Calculated properties

scission of surface-bound RhCl(PF3)2 into surface-bound RhCl(PF3) and PF3 on Rh(211) predosed with O to 7.9 atoms/nm², A = 1.78 nm²
functional: r2SCAN+rVV10//rev-vdW-DF2
remark: the same calculation in rev-vdW-DF2 missed its lab check on clean surfaces' barriers; the surface itself rearranges; the layer rearranges into a higher form than its reference, and a lower one may exist; it may split as it lands; the barrier may be far too high, as the path may not begin at the reactant's lowest pose; the slab's lower magnetic state isn't used
energy barrier for the surface reaction from the adsorbed initial state: 0.22 eV

scission of surface-bound HCOOH into surface-bound HCO and OH on Ir(111) predosed with Cl to 7.8 atoms/nm², A = 1.03 nm²
functional: RPBE//rev-vdW-DF2
remark: the layer rearranges into a higher form than its reference, and a lower one may exist; the search may have missed a lower arrangement of the layer
energy barrier for the surface reaction from the adsorbed initial state: 2.16 eV
reverse barrier height, Eb,rev, from products at infinite separation on the surface: 0.65 eV
apparent activation barrier, referenced to the gas-phase reactant: 2.22 eV